Simulation summary

compound & space group & case & functional & remark & result \\
\hline
cubic UO$_{2}$ & Fm$\bar{3}$m & O-site Cl, 1 in 16 & v2-sregTM & doubtful & DOS near E$_{F}$ (about ±0.4 eV) 1.284 states/eV per atom; electron spin polarization in an energy window around E$_{F}$ 92.34 % \\
Cu2Ti3CrS8 & R-3m & Te substituting for S (next to 1 Cu and 3 Ti), 1 in 16 & PBEsol & not the ground state; doubtful & electron spin polarization in an energy window around E$_{F}$ -3.81 %; total spin magnetic moment of the cell 5.325 μB \\
Cu$_{5}$Al & - & (10$\bar{1}$0)-oriented film, about 8 Å thick ({11-20} on the underlying hexagonal axes), with Co for the outermost Cu & PBEsol & - & electron work function 4.7 eV \\
ZrSiC2 & P3m1 & Nb substituting for Zr, 1 in 9 & HSE06 & doubtful: it includes the strain energy of another functional's geometry & substitution energy 0.9 eV \\
tetragonal MgAg$_{2}$I$_{4}$ & I$\bar{4}$2m & - & PBEsol & - & θ$_{D}$ from elastic constants 109.2 K \\
(110) monoclinic BaO$_{6}$Br$_{2}$ surface & C2/c & 12.3 Å film & optPBE-vdW & - & ionization potential 6.9 eV \\
(11$\bar{2}$0) trigonal MgAuP surface & P3m1 & 8.2 Å film & HISS+SOC & - & calculated minimum vertical band gap 1.060 eV \\
(100) orthorhombic Cu$_{2}$GeS$_{3}$ surface & Cmc2$_{1}$ & 11.0 Å film & HSE06 & - & average nearest-neighbor distance 2.225 angstrom; separation of the film's two opposite outermost atomic planes 9.382 angstrom; minimum atomic pair distance r$_{min}$ 2.173 angstrom \\
(100) orthorhombic LaSeCl surface & Pnma & 18.8 Å film & HISS & - & electron affinity 4.4 eV \\
tetragonal MgSc$_{2}$Ge$_{2}$ & P4/mbm & - & N12 & doubtful: it includes the strain energy of another functional's geometry & formation energy from the elements -0.7 eV atom⁻¹ \\
rhombohedral Nb$_{2}$CrFe$_{3}$ & R$\bar{3}$m & - & MGGAC & - & DOS near E$_{F}$ (about ±0.4 eV) 1.258 states/eV per atom \\
monoclinic K$_{2}$PbSSe & P2$_{1}$/m & - & PBEsol & - & formation energy from the elements -0.9 eV atom⁻¹ \\
(100) tetragonal BaLaFeO$_{4}$ surface & I4mm & 9.4 Å film & r2SCAN & - & DOS near E$_{F}$ (about ±0.2 eV) 0.127 states/eV per atom; electron spin polarization in an energy window around E$_{F}$ -40.36 %; maximum spin magnetic moment on a single atom 3.883 μB \\
Rb2AsP2 & Fmmm & neutral Rb vacancy (8-fold site), 50-atom cell, from the pure elements & PBEsol & - & energy of formation 1.7 eV \\
(110) cubic MnCu$_{2}$In surface & Fm$\bar{3}$m & 4.3 Å film & AM05 & - & magnetic moment 1.0 μB per atom \\
CrFePt6 & P4/mmm & Zn substituting for Fe, substituted fraction x = 1/4 & r2SCAN & - & cell parameter a 3.897 angstrom; lattice constant c 7.791 angstrom; ⟨d$_{NN}$⟩ (dopant site, 12-fold coordination) 2.764 angstrom; relative change in volume per atom -0.047 % \\